Relaxed structures from a DFT study of one NO molecule in amorphous As2Se3

They can include metastable forms, forms that only their symmetry keeps from distorting, and reference structures, such as a clean host or a free molecule. Many lattices were held, and may come from another functional. Learned potentials proposed many of the starting structures, and made any amorphous part.

A cell of the film with one added NO (42 As, 1 N, 1 O and 63 Se atoms, net moment 1 μB), relaxed in r2SCAN+rVV10:
107
Lattice="14.635 -0.0197 0.0833 -0.0248 14.6683 -0.4297 0.09 -0.4382 14.8518" pbc="T T T"
Se 7.366 5.787 -0.109
O 5.318 8.736 -0.075
As 10.477 9.638 0.081
Se 5.589 12.242 0.052
Se 2.312 13.569 0.438
Se 3.88 5.625 0.537
Se 11.913 11.502 0.527
As 3.386 11.421 0.587
Se 13.714 10.002 0.76
Se 7.687 0.558 1.063
As 9.325 13.554 1.312
As 6.986 10.793 1.42
As 10.499 1.995 1.724
Se 12.705 6.576 1.866
As 10.298 6.701 1.947
Se 12.583 3.184 2.068
Se 6.217 3.449 2.324
Se 0.97 7.965 2.298
Se 0.387 1.104 2.435
Se 10.108 9.08 2.417
As 1.945 14.101 2.75
As 13.335 8.736 2.796
Se 0.516 12.156 2.964
Se 8.155 12.257 2.962
Se 6.82 7.231 3.209
Se 10.655 0.18 3.342
As 7.128 1.405 3.276
Se 5.198 -0.035 3.398
Se 2.865 3.162 3.474
As 2.162 9.307 3.941
As 4.909 4.212 4.216
Se 10.173 5.741 4.151
Se 14.43 4.843 4.407
As 12.665 3.205 4.457
As 13.862 1.007 4.621
As 7.771 5.564 4.668
Se 12.373 11.997 4.834
As 7.559 8.864 4.867
Se 3.043 7.317 4.999
As 0.088 12.113 5.321
As 4.101 0.813 5.37
As 1.641 3.851 5.479
Se 0.593 9.75 5.721
Se 5.628 10.02 5.657
Se 5.669 2.618 5.885
Se 11.041 8.757 6.074
Se 0.718 1.767 6.257
Se 4.972 13.646 6.29
Se 9.282 11.855 6.351
Se 8.41 0.576 6.549
As 9.65 2.691 6.546
Se 7.78 7.134 6.55
As 3.973 8.632 6.801
As 11.466 10.995 6.83
As 11.934 0.072 7.039
As 12.462 5.56 7.386
As 9.727 13.912 7.597
As 12.642 7.976 7.698
Se 5.209 6.9 7.963
Se 8.357 4.091 8.054
Se 0.129 5.38 8.081
Se 3.502 13.467 8.116
Se 11.321 2.156 8.174
Se 13.415 13.909 8.294
As 3.623 4.24 8.401
As 6.78 2.381 8.762
Se 5.661 10.872 8.888
As 7.657 9.531 9.173
Se 3.165 6.444 9.265
Se 11.391 6.645 9.251
As 7.206 13.856 9.391
Se 2.107 2.666 9.523
As 14.485 3.452 9.594
As 9.271 11.311 9.915
As 4.884 0.159 10.013
Se 5.445 4.007 9.974
Se 1.84 9.637 10.132
As 11.886 13.835 10.186
Se 7.996 1.367 10.568
As 12.55 10.316 10.593
As 0.447 7.775 10.956
Se 7.647 6.445 11.107
Se 4.958 11.259 11.109
Se 6.901 8.685 11.279
Se 10.338 9.816 11.441
Se 8.027 12.777 11.38
Se 13.168 12.411 11.619
Se 12.672 1.194 11.651
As 3.573 9.352 11.75
Se 14.339 4.366 11.864
Se 10.207 4.688 12.03
Se 3.982 -0.332 12.167
As 1.987 4.94 12.241
Se 13.466 8.977 12.347
As 3.763 2.043 12.55
As 10.674 1.434 12.996
Se 1.582 7.211 13.008
As 8.932 6.43 13.106
Se 2.37 10.799 13.285
As 5.476 4.752 13.503
Se 5.858 2.388 13.685
Se 11.229 3.613 13.869
N 5.876 7.634 13.93
Se 8.493 10.316 14.338
Se 2.215 1.872 14.389
As 1.877 4.223 14.664
Se 11.599 0.211 14.842

A cell of the film with one added NO (42 As, 1 N, 1 O and 63 Se atoms, net moment 1 μB), relaxed in r2SCAN+rVV10:
107
Lattice="14.635 -0.0197 0.0833 -0.0248 14.6683 -0.4297 0.09 -0.4382 14.8518" pbc="T T T"
Se 7.495 5.754 -0.09
Se 5.572 12.178 0.01
As 10.493 9.624 0.068
N 4.837 8.403 0.283
Se 2.315 13.563 0.419
Se 11.905 11.503 0.538
Se 3.973 5.69 0.581
As 3.357 11.393 0.559
Se 13.712 10.005 0.747
Se 7.651 0.519 1.056
As 9.284 13.509 1.294
As 6.963 10.727 1.376
As 10.462 1.956 1.741
Se 12.725 6.553 1.822
As 10.32 6.674 1.935
Se 12.55 3.139 2.088
Se 0.993 7.961 2.245
Se 6.183 3.417 2.301
Se 0.392 1.094 2.433
Se 10.127 9.054 2.4
As 1.955 14.089 2.733
As 13.354 8.707 2.767
Se 0.519 12.149 2.947
Se 8.117 12.182 2.933
Se 6.842 7.214 3.199
Se 10.616 0.118 3.334
As 7.118 1.391 3.266
Se 5.201 -0.064 3.417
Se 2.863 3.161 3.485
As 2.18 9.302 3.893
Se 10.203 5.736 4.149
As 4.916 4.2 4.213
Se 14.414 4.816 4.406
As 12.659 3.168 4.477
As 13.874 0.982 4.624
As 7.798 5.554 4.659
Se 12.388 11.997 4.83
Se 3.077 7.315 4.946
As 7.585 8.848 4.851
As 0.106 12.087 5.306
As 4.104 0.802 5.381
As 1.63 3.843 5.487
Se 5.66 10.022 5.628
Se 0.605 9.718 5.673
Se 5.679 2.605 5.88
Se 11.06 8.756 6.051
Se 0.723 1.751 6.262
Se 9.288 11.86 6.331
Se 4.968 13.642 6.316
Se 7.798 7.12 6.541
Se 8.404 0.583 6.565
As 9.658 2.691 6.556
As 3.989 8.639 6.751
As 11.469 10.993 6.82
As 11.94 0.075 7.048
As 12.455 5.562 7.407
As 9.731 13.906 7.593
As 12.655 7.982 7.684
Se 5.22 6.916 7.932
Se 8.372 4.101 8.059
Se 0.123 5.376 8.097
Se 3.503 13.477 8.147
Se 11.324 2.154 8.19
Se 13.408 13.905 8.309
As 3.651 4.269 8.385
As 6.786 2.404 8.777
Se 5.666 10.865 8.875
Se 3.171 6.471 9.236
As 7.654 9.517 9.181
Se 11.392 6.684 9.254
As 7.211 13.865 9.396
Se 2.144 2.675 9.496
As 14.517 3.44 9.609
As 9.256 11.309 9.92
As 4.899 0.179 10.026
Se 5.465 4.056 9.972
Se 1.781 9.66 10.091
As 11.876 13.842 10.2
Se 8.007 1.374 10.573
As 12.547 10.324 10.59
As 0.437 7.779 10.94
Se 7.711 6.435 11.141
Se 4.936 11.259 11.086
Se 6.859 8.641 11.258
Se 10.337 9.819 11.439
Se 8.013 12.774 11.387
Se 13.159 12.415 11.63
Se 12.668 1.196 11.67
As 3.537 9.354 11.692
Se 14.4 4.332 11.89
Se 10.336 4.757 12.059
Se 4.045 -0.286 12.206
As 2.037 4.968 12.245
Se 13.452 8.969 12.337
As 3.786 2.091 12.549
As 10.668 1.468 13.006
Se 1.581 7.233 12.997
As 9.002 6.468 13.144
Se 2.354 10.8 13.25
As 5.581 4.855 13.524
Se 5.91 2.495 13.618
Se 11.286 3.625 13.895
O 5.301 8.166 14.038
Se 8.487 10.259 14.308
Se 2.32 1.936 14.457
As 1.952 4.283 14.686
Se 11.557 0.197 14.838

A cell of the film with one added NO (42 As, 1 N, 1 O and 63 Se atoms, net moment 1 μB), relaxed in r2SCAN+rVV10:
107
Lattice="14.635 -0.0197 0.0833 -0.0248 14.6683 -0.4297 0.09 -0.4382 14.8518" pbc="T T T"
Se 5.596 11.899 -0.172
As 1.992 4.801 -0.118
As 10.543 9.519 0.114
Se 4.033 5.944 0.527
Se 11.95 11.408 0.533
Se 2.468 13.685 0.469
As 3.354 11.446 0.591
Se 13.732 9.886 0.834
Se 7.579 0.472 1.057
As 6.993 10.561 1.311
As 9.218 13.455 1.269
As 10.422 1.897 1.759
As 10.343 6.628 2.013
Se 12.489 3.13 2.097
Se 12.745 6.484 2.129
Se 6.104 3.41 2.234
Se 0.354 1.098 2.404
Se 0.971 7.904 2.387
Se 10.143 9.018 2.459
As 1.963 14.167 2.765
As 13.346 8.701 2.92
Se 8.051 12.089 2.874
Se 0.596 12.161 2.914
As 7.114 1.442 3.242
Se 10.563 0.034 3.328
Se 6.81 7.244 3.25
Se 5.272 -0.094 3.534
Se 2.828 3.129 3.483
As 2.209 9.275 3.967
As 4.88 4.207 4.168
Se 10.118 5.668 4.207
As 12.619 3.155 4.491
Se 14.397 4.779 4.504
As 13.818 0.96 4.587
As 7.712 5.554 4.712
Se 12.41 11.927 4.754
As 7.571 8.864 4.902
Se 3.063 7.306 5.073
As 0.115 12.123 5.26
As 4.119 0.834 5.433
As 1.617 3.745 5.519
Se 0.659 9.787 5.743
Se 5.643 10.035 5.697
Se 5.69 2.66 5.87
Se 11.123 8.665 6.044
Se 0.698 1.643 6.236
Se 9.316 11.764 6.25
As 9.626 2.609 6.428
Se 4.938 13.677 6.41
Se 8.355 0.509 6.501
Se 7.785 7.124 6.581
As 11.509 10.926 6.755
As 3.99 8.655 6.851
As 11.917 0.006 6.96
As 12.495 5.499 7.497
As 9.704 13.827 7.501
As 12.688 7.927 7.733
Se 11.311 2.106 8.046
Se 8.408 4.058 7.96
Se 5.225 6.926 8.016
Se 0.146 5.285 8.235
Se 3.486 13.507 8.255
Se 13.358 13.909 8.282
As 3.671 4.269 8.367
As 6.811 2.374 8.705
Se 5.63 10.918 8.928
As 7.606 9.537 9.174
Se 3.198 6.436 9.322
Se 11.395 6.658 9.293
As 7.243 13.839 9.372
Se 2.241 2.596 9.464
As 14.59 3.289 9.675
Se 5.507 4.017 9.92
As 9.28 11.281 9.882
As 4.967 0.203 10.065
Se 1.968 9.604 10.134
As 11.743 13.859 10.098
Se 8.052 1.362 10.503
As 12.584 10.43 10.596
Se 7.67 6.459 10.98
As 0.414 7.882 10.983
Se 5.012 11.272 11.178
Se 6.845 8.661 11.258
Se 10.382 9.797 11.396
Se 8.094 12.78 11.365
Se 12.375 1.258 11.584
Se 13.038 12.552 11.626
Se 10.039 4.478 11.918
As 3.578 9.401 11.885
Se 14.503 4.044 11.995
Se 4.294 -0.167 12.324
As 2.057 4.955 12.256
Se 13.639 9.291 12.411
As 3.989 2.212 12.613
N 12.293 6.74 12.621
As 9.077 6.479 12.898
As 10.454 1.311 13.045
Se 1.502 7.207 13.01
Se 2.305 10.882 13.32
As 5.585 5.12 13.446
Se 6.144 2.788 13.553
O 12.529 6.244 13.658
Se 10.987 3.516 13.856
Se 8.563 10.145 14.278
Se 2.64 2.042 14.601
Se 7.527 5.832 14.661
Se 11.543 0.165 14.852

A cell of the film with one added NO (42 As, 1 N, 1 O and 63 Se atoms, net moment 1 μB), relaxed in r2SCAN+rVV10:
107
Lattice="14.635 -0.0197 0.0833 -0.0248 14.6683 -0.4297 0.09 -0.4382 14.8518" pbc="T T T"
As 2.013 4.815 -0.128
Se 5.568 12.013 -0.134
As 10.47 9.546 0.124
Se 2.392 13.667 0.43
Se 4.071 5.941 0.508
Se 11.918 11.418 0.467
As 3.33 11.453 0.566
Se 13.689 9.887 0.736
Se 7.592 0.515 1.024
As 6.959 10.652 1.328
As 9.233 13.512 1.26
As 10.436 1.954 1.7
As 10.318 6.705 2.043
Se 12.491 3.199 2.091
Se 6.087 3.43 2.224
Se 12.726 6.551 2.256
Se 0.333 1.107 2.392
Se 0.959 7.967 2.381
Se 10.106 9.091 2.486
As 1.92 14.146 2.731
As 13.357 8.822 2.889
Se 0.535 12.155 2.893
Se 8.061 12.164 2.879
As 7.088 1.45 3.218
Se 6.782 7.255 3.223
Se 10.553 0.126 3.315
Se 5.23 -0.076 3.474
Se 2.804 3.146 3.467
As 2.194 9.317 3.981
As 4.858 4.213 4.161
Se 10.087 5.686 4.201
As 12.604 3.157 4.485
Se 14.375 4.79 4.538
As 13.808 0.963 4.58
As 7.674 5.567 4.69
Se 12.368 11.951 4.767
As 7.543 8.877 4.877
Se 3.027 7.33 5.07
As 0.08 12.151 5.245
As 4.099 0.829 5.398
As 1.608 3.75 5.514
Se 5.619 10.042 5.681
Se 5.669 2.651 5.847
Se 0.631 9.82 5.751
Se 11.105 8.677 6.082
Se 0.688 1.649 6.229
Se 9.296 11.781 6.277
Se 4.933 13.676 6.37
Se 8.38 0.523 6.496
As 9.646 2.627 6.452
Se 7.758 7.14 6.558
As 3.978 8.658 6.85
As 11.491 10.945 6.777
As 11.919 0.02 6.966
As 12.449 5.504 7.538
As 9.71 13.846 7.521
As 12.709 7.931 7.73
Se 8.39 4.071 7.954
Se 5.215 6.91 7.985
Se 11.311 2.108 8.09
Se 0.122 5.267 8.192
Se 3.484 13.511 8.216
Se 13.411 13.887 8.226
As 3.634 4.241 8.366
As 6.798 2.376 8.69
Se 5.647 10.932 8.909
As 7.621 9.547 9.152
Se 3.179 6.426 9.286
As 7.243 13.85 9.348
Se 11.45 6.71 9.364
Se 2.191 2.606 9.501
As 14.55 3.327 9.698
Se 5.477 4.004 9.909
As 9.297 11.283 9.867
As 4.96 0.203 10.037
Se 1.978 9.65 10.111
As 11.845 13.74 10.081
Se 8.033 1.373 10.496
As 12.595 10.321 10.548
Se 7.634 6.441 10.909
As 0.523 7.824 10.905
Se 6.876 8.658 11.236
Se 5.04 11.302 11.158
Se 8.11 12.791 11.335
Se 10.381 9.805 11.4
Se 12.43 1.151 11.552
Se 13.181 12.424 11.559
Se 10.007 4.406 11.788
As 3.612 9.42 11.838
Se 14.477 4.17 11.997
As 2.084 4.958 12.25
Se 4.271 -0.173 12.291
Se 13.562 9.038 12.306
As 3.986 2.207 12.596
As 9.098 6.417 12.782
As 10.476 1.211 12.969
Se 1.611 7.234 12.965
Se 2.307 10.865 13.281
As 5.616 5.092 13.426
Se 6.141 2.754 13.551
Se 10.995 3.435 13.706
O 12.164 6.289 13.804
N 13.202 6.055 14.306
Se 8.51 10.207 14.286
Se 2.619 2.046 14.574
Se 7.59 5.793 14.595
Se 11.585 0.185 14.84

A cell of the film with one added NO (42 As, 1 N, 1 O and 63 Se atoms, net moment 1 μB), relaxed in r2SCAN+rVV10:
107
Lattice="14.635 -0.0197 0.0833 -0.0248 14.6683 -0.4297 0.09 -0.4382 14.8518" pbc="T T T"
Se 6.559 6.756 -0.123
Se 5.59 12.1 0.015
As 10.505 9.641 0.125
Se 2.366 13.539 0.441
Se 3.465 5.748 0.479
Se 11.945 11.522 0.461
As 3.388 11.377 0.671
Se 13.733 10.01 0.755
Se 7.565 0.62 0.955
As 9.234 13.63 1.165
As 10.584 2.014 1.383
As 7.047 10.752 1.418
Se 12.593 3.247 1.921
Se 12.638 6.626 1.893
As 10.23 6.813 2.041
Se 0.42 1.111 2.347
Se 6.204 3.553 2.303
Se 0.948 7.981 2.34
Se 10.131 9.212 2.497
As 1.951 14.117 2.731
As 13.316 8.778 2.807
Se 0.512 12.171 2.925
Se 8.164 12.333 2.889
Se 10.58 0.319 3.128
As 7.114 1.473 3.185
Se 6.869 7.247 3.298
Se 5.203 0.005 3.41
Se 2.892 3.116 3.436
As 2.131 9.328 3.986
As 4.887 4.223 4.219
Se 10.189 5.763 4.209
As 12.629 3.14 4.312
Se 14.402 4.784 4.303
As 13.839 0.963 4.489
As 7.803 5.558 4.746
Se 12.329 11.988 4.768
Se 3.019 7.34 5.036
As 7.587 8.866 4.978
As 0.04 12.143 5.272
As 4.155 0.809 5.425
As 1.604 3.801 5.399
Se 0.545 9.793 5.746
Se 5.647 10.012 5.766
Se 5.72 2.63 5.867
Se 11.016 8.748 6.047
Se 0.669 1.72 6.158
Se 5.074 13.646 6.347
Se 9.259 11.835 6.37
Se 8.452 0.566 6.457
As 9.654 2.699 6.502
Se 7.792 7.111 6.64
As 11.462 10.987 6.785
As 11.94 0.057 6.9
As 3.968 8.62 6.854
As 12.498 5.527 7.211
As 9.766 13.924 7.532
As 12.563 7.917 7.705
Se 0.145 5.386 7.983
Se 5.191 6.857 7.979
Se 11.351 2.128 8.091
Se 8.375 4.057 8.062
Se 13.483 13.889 8.105
Se 3.63 13.357 8.18
As 3.603 4.175 8.336
As 6.791 2.345 8.748
Se 11.29 6.438 9.094
Se 5.812 10.71 9.095
Se 3.146 6.354 9.263
As 7.797 9.346 9.296
Se 2.072 2.601 9.442
As 14.457 3.41 9.412
As 7.34 13.829 9.411
Se 5.431 3.986 9.905
As 5.021 0.095 10.05
As 9.379 11.189 9.954
As 11.999 13.857 10.019
Se 2.264 9.572 10.178
As 12.676 10.364 10.537
Se 8.024 1.373 10.586
As 0.626 7.879 10.872
Se 7.954 6.116 11.216
Se 12.858 1.214 11.442
Se 7.064 8.321 11.352
Se 5.322 11.093 11.377
Se 8.214 12.763 11.386
Se 10.532 9.812 11.517
Se 13.312 12.483 11.463
Se 14.196 4.354 11.676
As 3.8 9.261 11.985
As 1.849 4.835 12.122
Se 4.314 -0.271 12.299
Se 13.802 9.225 12.308
As 3.803 2.09 12.481
O 11.603 6.533 12.566
As 10.842 1.382 12.735
Se 1.61 7.115 12.928
N 12.445 6.968 13.261
As 5.035 5.115 13.406
Se 2.413 10.677 13.372
As 8.727 6.348 13.482
Se 5.823 2.844 13.588
Se 11.311 3.587 13.592
Se 9.066 4.056 14.195
Se 2.248 1.827 14.308
Se 8.523 10.287 14.323
As 1.604 4.121 14.525
Se 11.645 0.077 14.613

A cell of the film with one added NO (42 As, 1 N, 1 O and 63 Se atoms, net moment 1 μB), relaxed in r2SCAN+rVV10:
107
Lattice="14.635 -0.0197 0.0833 -0.0248 14.6683 -0.4297 0.09 -0.4382 14.8518" pbc="T T T"
Se 6.581 6.781 -0.147
Se 5.605 12.051 -0.025
As 10.54 9.649 0.122
Se 3.483 5.76 0.48
Se 11.97 11.534 0.475
Se 2.407 13.57 0.455
As 3.397 11.391 0.676
Se 13.747 10.008 0.753
Se 7.564 0.608 0.967
As 9.225 13.61 1.182
As 10.571 1.991 1.429
As 7.058 10.713 1.391
Se 12.657 6.627 1.898
Se 12.576 3.231 1.965
As 10.248 6.814 2.04
Se 6.195 3.555 2.288
Se 0.965 7.976 2.342
Se 0.426 1.113 2.361
Se 10.149 9.213 2.489
As 1.97 14.132 2.744
As 13.335 8.777 2.81
Se 0.543 12.175 2.927
Se 8.141 12.297 2.884
Se 10.57 0.282 3.161
As 7.123 1.493 3.188
Se 6.882 7.271 3.294
Se 5.225 0.014 3.43
Se 2.894 3.131 3.448
As 2.152 9.328 3.981
As 4.896 4.239 4.213
Se 10.197 5.771 4.211
Se 14.399 4.778 4.324
As 12.632 3.128 4.354
As 13.854 0.957 4.511
As 7.808 5.577 4.74
Se 12.354 11.995 4.765
Se 3.037 7.344 5.039
As 7.597 8.884 4.982
As 0.064 12.146 5.273
As 4.168 0.83 5.434
As 1.609 3.807 5.417
Se 0.567 9.796 5.743
Se 5.656 10.028 5.773
Se 5.736 2.654 5.865
Se 11.038 8.757 6.042
Se 0.69 1.716 6.174
Se 9.274 11.848 6.335
Se 5.075 13.663 6.358
Se 8.437 0.575 6.463
As 9.647 2.705 6.485
Se 7.801 7.123 6.637
As 11.472 11 6.778
As 11.939 0.069 6.895
As 3.975 8.636 6.855
As 12.491 5.537 7.247
As 9.764 13.926 7.519
As 12.579 7.934 7.708
Se 0.138 5.376 8.01
Se 5.197 6.879 7.987
Se 11.348 2.145 8.07
Se 8.384 4.072 8.051
Se 13.475 13.918 8.114
Se 3.63 13.381 8.191
As 3.624 4.202 8.326
As 6.798 2.364 8.744
Se 11.286 6.488 9.113
Se 5.793 10.731 9.102
Se 3.15 6.375 9.261
As 7.772 9.358 9.294
Se 2.11 2.606 9.423
As 14.483 3.379 9.414
As 7.341 13.841 9.406
Se 5.446 4.011 9.903
As 9.363 11.197 9.937
As 11.969 13.86 10.012
As 5.028 0.115 10.057
Se 2.279 9.582 10.188
As 12.693 10.395 10.523
Se 8.037 1.386 10.575
As 0.612 7.905 10.867
Se 7.974 6.149 11.197
Se 7.037 8.335 11.347
Se 12.774 1.239 11.439
Se 5.33 11.093 11.396
Se 8.215 12.773 11.38
Se 10.543 9.828 11.487
Se 13.3 12.516 11.465
Se 14.229 4.291 11.686
As 3.788 9.275 12.014
As 1.866 4.848 12.12
Se 4.332 -0.257 12.307
Se 13.778 9.236 12.293
N 11.357 6.038 12.433
As 3.812 2.102 12.487
As 10.792 1.353 12.781
Se 1.567 7.12 12.928
O 12.139 6.674 13.026
As 5.048 5.141 13.403
As 8.783 6.381 13.449
Se 2.397 10.696 13.392
Se 5.837 2.866 13.577
Se 11.274 3.547 13.707
Se 9.024 4.099 14.208
Se 2.268 1.841 14.321
Se 8.553 10.272 14.307
As 1.624 4.135 14.526
Se 11.646 0.068 14.643

A cell of the film with one added NO (42 As, 1 N, 1 O and 63 Se atoms, net moment 1 μB), relaxed in r2SCAN+rVV10:
107
Lattice="14.635 -0.0197 0.0833 -0.0248 14.6683 -0.4297 0.09 -0.4382 14.8518" pbc="T T T"
As 2.052 4.91 -0.107
As 10.535 9.734 0.059
Se 5.551 12.137 0.076
Se 4.155 5.946 0.521
Se 13.787 9.983 0.596
Se 12.024 11.54 0.595
As 3.351 11.409 0.765
Se 2.31 13.586 0.858
Se 7.75 0.488 1.029
As 9.407 13.534 1.303
As 7.051 10.769 1.427
As 10.416 6.749 1.478
As 10.674 1.977 1.681
Se 12.817 6.509 1.674
Se 12.81 3.094 1.975
Se 5.941 3.184 1.983
Se 1.117 7.891 2.213
Se 10.186 8.993 2.356
As 13.468 8.662 2.607
Se 0.187 0.818 2.709
Se 6.661 7.507 2.937
Se 8.243 12.232 2.958
Se 0.341 11.853 3.141
Se 5.269 14.442 3.129
As 7.059 1.403 3.169
As 1.714 13.857 3.164
Se 10.763 0.161 3.313
Se 2.638 3.133 3.303
Se 9.787 5.28 3.314
As 4.759 4.19 3.838
As 2.15 9.176 4
As 7.506 5.629 4.176
As 12.657 3.424 4.363
Se 14.394 5.045 4.656
As 7.497 8.943 4.715
As 13.759 1.231 4.908
O 12.158 7.24 4.857
Se 12.126 11.289 4.895
Se 3.204 7.244 5.025
N 10.994 7.287 5.04
As 4.002 0.854 5.279
As 1.708 3.956 5.388
As 14.425 11.604 5.547
Se 5.465 2.788 5.703
Se 0.486 9.297 5.735
Se 5.63 10.086 5.727
As 9.532 2.508 6.035
Se 7.78 7.024 6.152
Se 8.257 0.439 6.294
Se 0.776 1.969 6.367
Se 9.034 11.71 6.443
Se 4.815 13.78 6.378
As 11.697 14.426 6.354
As 3.964 8.688 6.808
As 11.221 11.03 7.123
Se 10.572 8.729 7.4
Se 11.357 2.042 7.522
As 9.482 13.874 7.499
Se 8.427 4.021 7.595
As 12.708 5.669 7.716
Se 5.28 7.084 8.046
Se 13.253 13.951 8.14
Se 0.424 5.531 8.219
As 12.723 8.059 8.275
Se 3.402 13.613 8.258
As 6.836 2.399 8.449
As 3.73 4.477 8.422
Se 5.539 11 9.031
As 7.504 9.605 9.224
As 7.123 13.904 9.319
Se 2.349 2.792 9.553
As 0.08 3.565 9.561
Se 3.509 6.601 9.598
Se 5.665 4.048 9.784
Se 11.883 6.466 9.847
As 9.175 11.354 9.93
As 4.88 0.332 10.034
As 11.692 13.921 10.003
Se 8.105 1.425 10.247
Se 1.918 9.867 10.268
As 12.434 10.491 10.571
Se 7.718 6.519 10.964
As 0.474 8.004 10.961
Se 6.827 8.685 11.327
Se 5.02 11.387 11.299
Se 8.018 12.947 11.342
Se 12.335 1.354 11.408
Se 10.271 9.922 11.49
Se 13.003 12.628 11.538
Se 10.157 4.545 11.9
Se 14.534 4.261 11.974
As 3.554 9.544 11.974
Se 4.202 -0.07 12.283
As 2.087 5.143 12.29
Se 13.442 9.195 12.307
As 3.968 2.312 12.564
As 9.149 6.528 12.872
As 10.538 1.412 13.024
Se 1.472 7.367 13.065
Se 6.174 2.794 13.432
As 5.671 5.138 13.393
Se 2.334 11.008 13.476
Se 11.2 3.602 13.8
Se 8.531 10.384 14.329
Se 2.605 2.139 14.539
Se 7.639 5.769 14.615
Se 11.689 0.187 14.749

A cell of the film with one added NO (42 As, 1 N, 1 O and 63 Se atoms, net moment 1 μB), relaxed in r2SCAN+rVV10:
107
Lattice="14.635 -0.0197 0.0833 -0.0248 14.6683 -0.4297 0.09 -0.4382 14.8518" pbc="T T T"
As 1.908 4.754 -0.116
Se 11.347 0.562 0.119
As 3.317 11.473 0.496
Se 2.458 13.732 0.468
Se 3.947 5.887 0.552
Se 11.738 11.282 0.598
Se 13.743 10.073 0.896
As 6.916 10.437 0.99
Se 7.473 0.349 1.061
As 9.11 13.313 1.263
Se 12.741 6.641 1.385
Se 9.398 8.37 1.618
As 10.242 1.753 1.899
As 10.485 6.151 1.91
Se 1.117 7.964 2.111
Se 12.247 3.109 2.218
Se 6.062 3.341 2.196
Se 0.274 1.113 2.389
As 13.423 8.562 2.749
Se 7.858 11.856 2.725
As 1.972 14.273 2.767
N 11.002 9.756 2.978
Se 10.375 14.508 2.973
Se 0.708 12.213 3.069
As 7.103 1.405 3.224
Se 5.28 14.52 3.206
Se 6.923 6.959 3.438
Se 2.837 3.105 3.462
As 2.302 9.241 3.798
O 10.588 10.086 4.032
As 4.89 4.194 4.136
Se 10.568 6.255 4.308
Se 14.346 4.769 4.391
As 13.758 0.968 4.578
As 12.568 3.162 4.594
As 8.271 5.476 4.774
Se 3.255 7.247 4.779
As 7.8 8.675 4.928
Se 12.729 12.13 5.167
As 1.575 3.778 5.443
As 4.18 0.873 5.496
As 0.48 12.03 5.456
Se 0.708 9.603 5.578
Se 5.885 9.895 5.644
Se 5.78 2.709 5.858
Se 0.675 1.668 6.191
Se 9.589 12.075 6.228
Se 4.944 13.675 6.425
Se 8.555 0.756 6.59
As 4.098 8.545 6.636
As 9.743 2.89 6.734
Se 8.04 6.968 6.669
Se 11.239 8.931 6.666
As 12.08 0.277 7.231
As 11.659 11.251 7.151
As 12.453 5.629 7.649
As 9.824 14.043 7.635
Se 5.205 6.799 7.899
Se 0.107 5.124 8.178
As 12.881 7.999 8.154
Se 3.458 13.509 8.245
Se 8.397 4.171 8.299
Se 11.388 2.33 8.373
As 3.56 4.108 8.386
Se 13.532 14.139 8.524
As 6.79 2.426 8.801
Se 5.581 10.885 8.808
Se 3.123 6.394 9.079
As 7.531 9.475 9.098
As 7.233 13.862 9.341
Se 2.099 2.573 9.635
Se 11.594 6.624 9.648
As 14.457 3.278 9.791
As 9.218 11.238 9.751
Se 5.374 4.014 9.975
As 4.943 0.184 10.064
Se 1.897 9.577 10.089
As 11.857 13.823 10.254
Se 7.966 1.354 10.607
As 12.623 10.383 10.608
Se 7.57 6.435 10.967
As 0.457 7.777 10.954
Se 4.99 11.279 11.06
Se 6.715 8.631 11.177
Se 10.359 9.771 11.246
Se 8.083 12.724 11.285
Se 12.369 1.211 11.805
As 3.513 9.461 11.844
Se 13.097 12.443 11.764
Se 14.361 4.279 12.032
Se 9.929 4.454 12.008
Se 4.278 -0.209 12.322
As 2.006 4.946 12.282
Se 13.512 9.019 12.356
As 3.968 2.169 12.62
As 8.94 6.476 12.917
Se 1.575 7.226 13.013
As 10.374 1.273 13.162
Se 2.205 10.929 13.262
As 5.472 5.072 13.453
Se 6.106 2.762 13.588
Se 10.877 3.497 13.953
Se 8.566 10.224 14.001
Se 5.614 11.433 14.444
Se 2.548 1.994 14.56
As 10.579 8.978 14.554
Se 7.349 5.937 14.666
